crystal  system  method  remark  interlayer relaxation between cation layers 1 and 2 relative to the bulk (numbered from the surface, averaged over both faces) [%]  interlayer relaxation between cation layers 2 and 3 relative to the bulk (numbered from the surface, averaged over both faces) [%]  interlayer relaxation between cation layers 3 and 4 relative to the bulk (numbered from the surface, averaged over both faces) [%]  interlayer relaxation between cation layers 4 and 5 relative to the bulk (numbered from the surface, averaged over both faces) [%]
substrate-free alpha-Al2O3 film (R-3c corundum) with (01-12) orientation and 8 layers of cations  reference cell for hkl: 4.8 × 4.8 × 13.0 Å, adsorbate loading per face: 1 HCl per 24 Å²  r²SCAN+rVV10  not checked against measurements  0.6  0.8  -0.4  0.0